DFT results

hybrid DFT (HSE06) run on YIn3S6 (space group P21/m), S vacancy, site 2e at 0.1 0.25 0.45 (remark: further charges may be stable) finished: (0/2+) level relative to the valence band maximum = 1.30 eV, (0/2+) level's depth below the conduction band minimum = 0.67 eV
r²SCAN+rVV10 with HSE06 band edges run on Ag2CdSiTe2Se2 (space group C2), N on Se's site, in the growth that favours it most finished: formation energy with the Fermi level at midgap = 2.96 eV
DFT (r2SCAN) run on Cu2IrO5 (space group C2/c), (20-1) surface, ending in O over O and Cu and, on the other side, ending in 2 O over O and Cu finished: average surface energy = 0.93 J m-2, average isotropic surface stress (positive = tensile) = -0.1 N/m
r²SCAN with HSE06 band edges run on carborundum (space group P63mc, hexagonal), carbon vacancy (V(C)), 2a site at (0, 0, 0.17) (remark: further charges may be stable) finished: zero-phonon energy for hole capture at a centre of charge +1 = 1.54 eV, reorganization energy for hole capture by the q = +1 defect = 0.34 eV, mean energy of the phonons coupled to hole capture by a centre of charge +1 = 52 meV, Huang–Rhys factor (lower bound) for hole capture in the +1 charge state = 6.5, classical energy barrier for hole capture by multiphonon emission at charge +1 = 1.08 eV, vertical emission energy for radiative hole capture by the +1 state = 1.21 eV
r²SCAN with HSE06 band edges run on Ca4Al2Si2O11 (space group C2, monoclinic), lithium substituting for calcium (Li(Ca)), 2a site at (0, 0, 0) (remark: further charges may be stable) finished: (1-/0) level relative to the valence band maximum = 1.41 eV, (1-/0) level's depth below the conduction band minimum = 5.16 eV
r²SCAN+rVV10 with HSE06 band edges run on Ba2GeTe2Se2 (space group P21/m, monoclinic), fluorine substituting for tellurium (F(Te)), Wyckoff 2e, x = 0.61, y = 0.25, z = 0.91 finished: no. of unpaired e⁻ (charge +1) = 0.00, no. of unpaired e⁻ (charge 0) = 1, no. of unpaired e⁻ (charge -1) = 0.00
r²SCAN+U run on BaFeF4 (space group Cmc21, orthorhombic), (010) slab, outermost layer F, subsurface F and Ba finished: shift of the outer F atoms toward the vacuum, relative to the slab midplane = -0.06 angstrom
DFT (r2SCAN) run on wurtzite gallium mononitride, fluorine substituting for nitrogen (F(N)) finished: (0/2+) level relative to the valence band maximum = 2.09 eV
DFT (r2SCAN) run on Tl3B3S10 (space group P-1, triclinic), (112) slab, outermost layer 2 S, subsurface 2 S and S finished: mean of the two principal surface stresses (tension positive) = 0.1 N/m
r²SCAN+rVV10 with HSE06 band edges run on β-GaS (space group P63/mmc), Ga vacancy, in the growth that favours it most (remark: further charges may be stable) finished: formation energy with the Fermi level at midgap = 2.02 eV
r²SCAN with HSE06 band edges run on Sr3GaN3 (space group P63/m, hexagonal), strontium vacancy (V(Sr)), growth conditions most conducive to defect formation (remark: further charges may be stable) finished: formation energy with the Fermi level at midgap = 4.12 eV
DFT (r2SCAN) run on BaLa2MnS5 (space group I4/mcm, tetragonal), (102) slab, outermost layer La, subsurface S, from the bulk band edges finished: E_vac − E_CBM = 3.2 eV
DFT (r2SCAN) run on Sc2SiS (space group Cmcm, orthorhombic), (110) slab, outermost layer Sc, subsurface S, Sc and Si finished: γ_surf = 1.6 J m-2
DFT (r2SCAN) run on 3R-CaGe2 (space group R-3m), (10-11) surface, ending in Ge over Ca finished: workfunction = 4.1 eV
DFT (r2SCAN) run on Mn2Au (space group I4/mmm, tetragonal), (101) slab, outermost layer Mn, subsurface Au finished: workfunction = 3.5 eV
DFT (r2SCAN) run on FePdTeO6 (space group P42nm, tetragonal), (110) slab, outermost layer half a layer of O, subsurface 2 O and, on the other side, outermost layer half a layer of O, subsurface 3 O finished: average surface energy = 0.81 J m-2, energy separation of unfilled surface states below the conduction-band bottom = 0.19 eV, average isotropic surface stress (positive = tensile) = 2.1 N/m